Calculated properties

- Ti3InN in R-3m, Ag_Ti defect, substitution level 1/21: r2SCAN substitution energy 2.11 eV
- W10GeSi5 in C2, Al_Si defect (next to 2 Ge and 8 W), substitution level 1/10: PBEsol substitution energy 0.36 eV
- Bi4Si3O12 in I-43d, Hg_Bi defect, substitution level 1/8: HSE06 (remark: doubtful: it includes the strain energy of another functional's geometry) substitution energy 4.97 eV
- Nb5Se4 in I4/m, Ce_Nb defect (12-fold site), substitution level 1/15: HSE06 substitution energy 1.13 eV
- h-W2N3, B_N defect (3-fold site), substitution level 1/24: r2SCAN (remark: doubtful: it includes the strain energy of another functional's geometry) substitution energy -4.22 eV
- Ga3Al2BAs6 in P1, Pb_Al defect (site 1 of 2), substitution level 1/4: HSE06 substitution energy 2.54 eV
- Ti4AuZnC2 in P-6m2, B substituting for C, 1 in 8: r2SCAN substitution energy 1.49 eV
- V2Te in P4/nmm, Se_Te defect, substitution level 1/8: r2SCAN+D3(BJ) substitution energy -0.92 eV
- Ga3Al4As2Sb5 in P1, Sn_Al defect (site 3 of 4), substitution level 1/8: SCAN+rVV10 (remark: doubtful: it includes the strain energy of another functional's geometry) substitution energy 1.26 eV
- YIr4B4 in P4_2/n, S_B defect, substitution level 1/16: LDA (remark: doubtful: it includes the strain energy of another functional's geometry) substitution energy 0.66 eV
- β-Ge3N4, Te_Ge defect, substitution level 1/12: r2SCAN substitution energy 5.17 eV
- Al8C3N4 in R-3m, Mg substituting for Al (next to 3 C), 1 in 24: PBEsol substitution energy 2.90 eV
- TiCu2Al in Fm-3m, Ta_Ti defect, substitution level 1/8: PBEsol substitution energy 1.09 eV
- anorpiment (As2S3), Si_As defect (site 1 of 4), substitution level 1/16: rVV10 substitution energy 0.12 eV
- Y2Pd5Ag in I4/mmm, Mg substituting for Ag, 1 in 4: N12 (remark: doubtful: it includes the strain energy of another functional's geometry) substitution energy 0.04 eV
- Zr2TiGeO8 in I-4, Sb_Ge defect, substitution level 1/4: SCAN+rVV10 (remark: doubtful: it includes the strain energy of another functional's geometry) substitution energy 3.16 eV
- Sr2RuGa6 in P-3, In_Ga defect, substitution level 1/18: PBEsol substitution energy 0.31 eV
- La5Ni5Cu2 in C2/m, Ca_La defect (11-fold site), substitution level 1/15: r2SCAN+SOC (remark: doubtful: it includes the strain energy of another functional's geometry) substitution energy 0.53 eV
- alpha-SnS in Pnma, Ca_Sn defect, substitution level 1/16: BLYP (remark: doubtful: it includes the strain energy of another functional's geometry) substitution energy -3.23 eV
- RaAl2Te4 in I422, Cs substituting for Ra, 1 in 4: HSE06 substitution energy 2.97 eV
- Cd2ZnSe3 in P31m, S substituting for Se (next to 3 Cd and 1 Zn), 1 in 18: HSE06 (remark: doubtful: it includes the strain energy of another functional's geometry) substitution energy -0.05 eV
- Ba3Pt7B2 in C2/m, Ga_B defect, substitution level 1/6: HSE06 substitution energy 0.15 eV
- TiCoSi in P-62m, Ag_Ti defect, substitution level 1/9: MACE-MPA-0 (machine-learned potential) substitution energy 2.63 eV
- SnSi4 in C2/c, P_Si defect (site 2 of 4), substitution level 1/24: SevenNet-l3i5 (machine-learned potential) substitution energy -0.10 eV
- Ga8As5Sb3 in Pmm2, Te substituting for As (site 1 of 4), 1 in 10: MS-PBEl (remark: doubtful: it includes the strain energy of another functional's geometry) substitution energy 0.58 eV
- HgZnTe2 in P1, Cd_Zn defect (site 1 of 3), substitution level 1/6: TM (remark: doubtful: it includes the strain energy of another functional's geometry) substitution energy 0.04 eV
- MoRuCoSi3 in R3m, Mn substituting for Mo (4-fold site), 1 in 6: r2SCAN substitution energy 0.34 eV
- Ac2FeN3 in Immm, P_N defect (next to 2 Fe), substitution level 1/18: PBEsol (remark: doubtful) substitution energy 1.04 eV
- RhCoCu2Al6 in P3m1, Fe_Al defect (next to 6 Al, 1 Co, 1 Cu and 3 Rh), substitution level 1/18: r2SCAN substitution energy 1.76 eV
- Mn3Co4Pt in P-4m2, Ir_Co defect (site 2 of 3), substitution level 1/16: SevenNet-l3i5 (machine-learned potential) substitution energy 0.24 eV
- Ba2MgZn3Si4 in P-4m2, Sr_Ba defect, substitution level 1/8: HSE06 substitution energy 0.04 eV
- AgIn3P2Se2 in P-4m2, Pb_In defect (next to 4 P), substitution level 1/12: optB88-vdW (remark: doubtful: it includes the strain energy of another functional's geometry) substitution energy 1.31 eV